Calculated properties

* Al3B4P5As2 (No. 44): PET-OMAD-S+D3(BJ) (machine-learned potential) (remark: without LO-TO splitting) highest optical phonon frequency at Γ 732 cm^-1
* Pd2ZrLaGe2 (No. 164): MACE-MPA-0 (machine-learned potential) (remark: without LO-TO splitting) highest optical phonon frequency at Γ 200 cm^-1
* CuAuNa2Se2 (No. 12): PET-OMAD-S+D3(BJ) (machine-learned potential) (remark: without LO-TO splitting) highest optical phonon frequency at Γ 341 cm^-1
* C10H6Cl2N2S2 (P-1): r2SCAN+D3(BJ) (remark: without LO-TO splitting) highest optical phonon frequency at Γ 3210 cm^-1
* Sn3MgSr2 (No. 8): PET-OMat-S (machine-learned potential) (remark: without LO-TO splitting) highest optical phonon frequency at Γ 229 cm^-1
* Co4FeTi (No. 216): PET-OMat-S (machine-learned potential) (remark: without LO-TO splitting) highest optical phonon frequency at Γ 385 cm^-1
* ordered Ba0.5Sr0.5O (No. 187), +2% strain along the [11-20] axis, no transverse cell relaxation: PBEsol (remark: without LO-TO splitting) highest optical phonon frequency at Γ 440 cm^-1
* Ca2SrN2 (No. 164): PET-MAD-S 1.6 (machine-learned potential) (remark: without LO-TO splitting) highest optical phonon frequency at Γ 402 cm^-1
* C28H20N2O2S2 (P21/c), at 2 GPa: r2SCAN+D3(BJ) (remark: without LO-TO splitting) highest optical phonon frequency at Γ 3271 cm^-1
* BaSBr (No. 12): PBEsol (remark: without LO-TO splitting) highest optical phonon frequency at Γ 465 cm^-1
* InZnAgSe3 (No. 8): r²SCAN (remark: without LO-TO splitting) highest optical phonon frequency at Γ 231 cm^-1
* Sn2Ir2La (No. 139): HSE06 (remark: without LO-TO splitting) highest optical phonon frequency at Γ 227 cm^-1
* W2ZnLa2Sr2O12 (No. 148): CHGNet 0.3.0 (machine-learned potential) (remark: without LO-TO splitting) highest optical phonon frequency at Γ 743 cm^-1
* Pd2BaAsSb (No. 139): PET-OMAD-S (machine-learned potential) (remark: without LO-TO splitting) highest optical phonon frequency at Γ 201 cm^-1
* Hg3PbSeTe3 (No. 25): PBEsol (remark: without LO-TO splitting) highest optical phonon frequency at Γ 143 cm^-1
* AlNaSi (No. 129), +2% equibiaxial strain in (001): PET-OMat-S (machine-learned potential) (remark: without LO-TO splitting) highest optical phonon frequency at Γ 368 cm^-1